Computed values

A neutral Ga vacancy (site 2 of 2) in Ga2O3 in Ia-3 (40-atom cell) was studied in r2SCAN meta-GGA, where its cell spin magnetic moment equals 3 μB and its largest single-site spin moment (m$_{max}$) equals 0.295 μB.
Within DFT-LDA, a neutral vacancy on the Mg sublattice (next to 3 S and 1 Se) in ordered Mg$_{0.4}$Cd$_{0.6}$S$_{0.2}$Se$_{0.8}$ in Cm (supercell of 30 atoms) (remark: doubtful: the moment doesn't fit the electron count, so bands are partly filled on this k-mesh) is found to have a cell spin magnetic moment of 1.551 μB and a largest single-site spin moment (m$_{max}$) of 0.170 μB.
Within N12-SX, neutral interstitial H in ordered Ga$_{0.5}$Al$_{0.5}$P$_{0.875}$As$_{0.125}$ in P1 (supercell of 32 atoms) (remark: doubtful) is found to have a cell spin magnetic moment of 0.000 μB and a largest single-site spin moment (m$_{max}$) of 0.000 μB.
Within HSE06 hybrid DFT, Hg incorporated on the In sublattice (site 2 of 4) in In$_4$Ga$_2$AsSb$_5$ in P3m1 (on 1 of 12 sublattice sites) (remark: doubtful) is found to have a cell spin magnetic moment of 0.000 μB and a largest single-site spin moment (m$_{max}$) of 0.000 μB.